Calculated properties

DFT (PBE) predicts that CoPd3 (space group Pm-3m) (remark: doubtful: it includes the strain energy of another functional's geometry) has an energy of mixing from Pd and Co in the Fm-3m structure of 46.53 meV/atom.